DFT results

r2SCAN gives Ba₃MgO (barium magnesium oxide) [Pm3̄m] (-1% isotropic strain within the (001) plane) a theoretical density of 4.312 g/cm³, a mean nearest-neighbor separation of 3.012 Å, a shortest Ba–X distance (X in the first shell) of 2.769 Å, a largest Ba–ligand distance in the first coordination shell of 2.840 Å and a strain along the (001) plane normal of 1.525 %.
r2SCAN predicts that CsRbMg2Sb2 [P4mm] has a theoretical density of 3.960 g/cm³, a mean nearest-neighbor separation of 3.219 Å, a length of lattice vector a of 4.919 Å, a lattice constant c of 8.847 Å and a ⟨d⟩ from the Sb site to its 4 NNs of 2.935 Å.
r2SCAN gives HfMo₅Ge₂ (hafnium molybdenum germanide) [P4̄m2] a theoretical density of 10.67 g/cm³, a mean nearest-neighbor separation of 2.559 Å, a length of lattice vector a of 4.996 Å, a lattice constant c of 5.009 Å and a ⟨d⟩ from the Hf site to its 14 NNs of 2.912 Å.
In the lab, unstrained SrCl2 (cubic, Fm-3m) shows a density of 3.05 g/cm³. HSE06+D3 gives fluorite-type SrCl₂ (uniaxially strained by -1.6% along [110]) a theoretical density of 3.121 g/cm³, a mean nearest-neighbor separation of 2.997 Å, a shortest Cl–X distance (X in the first shell) of 2.997 Å, a largest Cl–ligand distance in the first coordination shell of 3.032 Å and a strain averaged over the two transverse directions of 0.595 %.
PBEsol gives NbMoSi₂ (niobium molybdenum silicide) [P3m1] a theoretical density of 6.684 g/cm³, a mean nearest-neighbor separation of 2.552 Å, a length of lattice vector a of 3.078 Å, a lattice constant c of 14.84 Å and a ⟨d⟩ from the Si site to its 6 NNs of 2.570 Å.
r2SCAN gives CdInGa4 [I-4m2] a theoretical density of 6.709 g/cm³, a mean nearest-neighbor separation of 2.778 Å, an In–neighbour distance averaged over the 16 closest atoms of 3.385 Å and a Cd–neighbour distance averaged over the 16 closest atoms of 3.383 Å.
r2SCAN predicts that ordered Zr₀.₅Hf₀.₅NiGe₂ [P4mm] has a theoretical density of 8.808 g/cm³, a mean nearest-neighbor separation of 2.557 Å, a length of lattice vector a of 3.795 Å, a lattice constant c of 8.868 Å and a ⟨d⟩ from the Hf site to its 12 NNs of 2.868 Å.
r2SCAN gives ScAl3GeO8 [Cm] a theoretical density of 3.907 g/cm³, a mean nearest-neighbor separation of 1.810 Å, a length of lattice vector a of 12.11 Å, a b-axis length of 2.979 Å, a lattice constant c of 9.327 Å and a lattice parameter β (conventional cell) of 124.4 °.
r2SCAN+rVV10 gives Mg₂PbI₆ (magnesium lead iodide) [C2/m] a theoretical density of 5.017 g/cm³, a mean nearest-neighbor separation of 2.962 Å, a length of lattice vector a of 18.45 Å, a b-axis length of 4.259 Å, a lattice constant c of 8.759 Å and a lattice parameter β (conventional cell) of 102.0 °.
r2SCAN predicts that RbIrF6 [R-3m] has a theoretical density of 4.973 g/cm³, a mean nearest-neighbor separation of 2.021 Å, a length of lattice vector a of 7.763 Å, a lattice constant c of 7.516 Å and a ⟨d⟩ from the Rb site to its 12 NNs of 3.013 Å.
r2SCAN predicts that Na₂AgAuF₈ (sodium silver gold fluoride) [Fmmm] has a theoretical density of 5.175 g/cm³, a mean nearest-neighbor separation of 2.010 Å, a length of lattice vector a of 7.806 Å, a b-axis length of 7.923 Å, a lattice constant c of 10.43 Å and an Ag–neighbour distance averaged over the 4 closest atoms of 1.928 Å.
r2SCAN predicts that the Au-Ag compound Au₃Ag [I4/mmm] has a theoretical density of 16.62 g/cm³, a mean nearest-neighbor separation of 2.907 Å, a length of lattice vector a of 4.111 Å, a lattice constant c of 8.265 Å and a ⟨d⟩ from the Au site to its 12 NNs of 2.912 Å.
r2SCAN predicts that ScCuTe₂ (scandium copper telluride) [P4̄2₁m] has a theoretical density of 5.998 g/cm³, a mean nearest-neighbor separation of 2.732 Å, a length of lattice vector a of 6.635 Å, a lattice constant c of 4.575 Å and a ⟨d⟩ from the Te site to its 5 NNs of 2.830 Å.
r2SCAN gives Nb₆CN₂ [P3̄1m] a theoretical density of 8.071 g/cm³, a mean nearest-neighbor separation of 2.170 Å, a length of lattice vector a of 5.341 Å, a lattice constant c of 4.975 Å and a ⟨d⟩ from the Nb site to its 3 NNs of 2.172 Å.
r2SCAN gives Ga₂SrPo₄ [I422] a theoretical density of 6.997 g/cm³, a mean nearest-neighbor separation of 2.868 Å, a length of lattice vector a of 8.550 Å, a lattice constant c of 6.902 Å and a Ga–neighbour distance averaged over the 4 closest atoms of 2.747 Å.
PBEsol gives Al₆GaSb₃As₄ [C2/m] a theoretical density of 5.245 g/cm³, a mean nearest-neighbor separation of 2.627 Å, a length of lattice vector a of 12.75 Å, a b-axis length of 3.765 Å, a lattice constant c of 11.84 Å and a lattice parameter β (conventional cell) of 92.53 °.
r2SCAN+D3(BJ) predicts that Y₂ZrN₂ (yttrium zirconium nitride) [R3̄m] has a theoretical density of 5.878 g/cm³, a mean nearest-neighbor separation of 2.347 Å, a length of lattice vector a of 3.383 Å, a lattice constant c of 25.40 Å and a ⟨d⟩ from the Y site to its 3 NNs of 2.373 Å.
r2SCAN gives ordered BaZn₀.₅Cd₀.₅ [P4/mmm] a theoretical density of 5.194 g/cm³, a mean nearest-neighbor separation of 3.608 Å, a length of lattice vector a of 5.892 Å, a lattice constant c of 4.167 Å and a ⟨d⟩ from the Cd site to its 8 NNs of 3.608 Å.
r2SCAN gives RuPt [Pm-3m] a theoretical density of 16.62 g/cm³, a mean nearest-neighbor separation of 2.679 Å, a length of lattice vector a of 3.093 Å and a ⟨d⟩ from the Pt site to its 8 NNs of 2.679 Å.
r2SCAN predicts that the Ba-Mg-Hg-Al compound BaMgHg₂Al₂ [P3̄m1] has a theoretical density of 6.838 g/cm³, a mean nearest-neighbor separation of 2.902 Å, a length of lattice vector a of 4.625 Å, a lattice constant c of 8.084 Å and a ⟨d⟩ from the Hg site to its 7 NNs of 2.913 Å.
r2SCAN predicts that ordered SnSe₀.₂Te₀.₈ [C2/m] has a theoretical density of 6.285 g/cm³, a mean nearest-neighbor separation of 3.108 Å, a length of lattice vector a of 14.77 Å, a b-axis length of 4.458 Å, a lattice constant c of 10.91 Å and a lattice parameter β (conventional cell) of 119.5 °.
r2SCAN predicts that Ba₃B₂Hf₃O₁₂ [P6̄2m] has a theoretical density of 6.758 g/cm³, a mean nearest-neighbor separation of 1.875 Å, a length of lattice vector a of 9.019 Å, a lattice constant c of 4.049 Å and a ⟨d⟩ from the Hf site to its 6 NNs of 2.086 Å.
Experiment gives Cs2O (R-3m) a density of 4.65 g/cm³. r2SCAN predicts that Cs₂O (cesium oxide) [Fm3̄m] has a theoretical density of 4.998 g/cm³, a mean nearest-neighbor separation of 3.121 Å, a length of lattice vector a of 7.208 Å and a ⟨d⟩ from the Cs site to its 4 NNs of 3.121 Å.
r2SCAN gives SrPb₂Te₃ (strontium lead telluride) [P3̄m1] a theoretical density of 6.795 g/cm³, a mean nearest-neighbor separation of 3.294 Å, a length of lattice vector a of 4.668 Å, a lattice constant c of 11.46 Å and a ⟨d⟩ from the Te site to its 6 NNs of 3.303 Å.
r2SCAN predicts that the Nb-Pd compound Nb₄Pd [Fmmm] has a theoretical density of 9.184 g/cm³, a mean nearest-neighbor separation of 2.772 Å, a length of lattice vector a of 3.395 Å, a b-axis length of 4.430 Å, a lattice constant c of 22.99 Å and a ⟨d⟩ from the Pd site to its 14 NNs of 2.958 Å.
r2SCAN gives V2Tl [I4/mmm] a theoretical density of 10.43 g/cm³, a mean nearest-neighbor separation of 2.640 Å, a length of lattice vector a of 3.218 Å, a lattice constant c of 9.419 Å and a ⟨d⟩ from the V site to its 9 NNs of 2.733 Å.
PBEsol predicts that HgSnAs₂ (mercury tin arsenide) [I4̄2d] has a theoretical density of 6.925 g/cm³, a mean nearest-neighbor separation of 2.634 Å, a length of lattice vector a of 6.110 Å, a lattice constant c of 12.05 Å and a ⟨d⟩ from the Hg site to its 4 NNs of 2.634 Å.
Experiment gives unstrained BaSi2 (orthorhombic BaSi2 type, Pnma) a density of 3.68 g/cm³. r2SCAN gives cubic BaSi₂ (-1.2% isotropic strain within the (001) plane) a theoretical density of 4.257 g/cm³, a mean nearest-neighbor separation of 2.743 Å, a shortest Si–X distance (X in the first shell) of 2.434 Å, a largest Si–ligand distance in the first coordination shell of 2.443 Å and a strain along the (001) plane normal of 1.011 %.
r2SCAN gives MgCdO2 [R3m] a theoretical density of 4.997 g/cm³, a mean nearest-neighbor separation of 2.022 Å, a length of lattice vector a of 3.373 Å, a lattice constant c of 17.07 Å and a shortest distance between cadmium and a neighbouring atom of 2.175 Å.
r2SCAN predicts that Be₂Si₂BiSb₃ [C2] has a theoretical density of 5.341 g/cm³, a mean nearest-neighbor separation of 2.492 Å, a length of lattice vector a of 13.12 Å, a b-axis length of 5.852 Å, a lattice constant c of 5.871 Å and a lattice parameter β (conventional cell) of 116.5 °.
r2SCAN gives AlGa₂PN₂ [Imm2] a theoretical density of 4.529 g/cm³, a mean nearest-neighbor separation of 2.024 Å, a length of lattice vector a of 3.401 Å, a b-axis length of 3.420 Å, a lattice constant c of 14.21 Å and a ⟨d⟩ from the N site to its 4 NNs of 1.992 Å.
r2SCAN predicts that the Sn-Cu compound SnCu [R3̄m] has a theoretical density of 8.130 g/cm³, a mean nearest-neighbor separation of 2.744 Å, a length of lattice vector a of 3.298 Å, a lattice constant c of 11.85 Å and a shortest distance between tin and a neighbouring atom of 2.744 Å.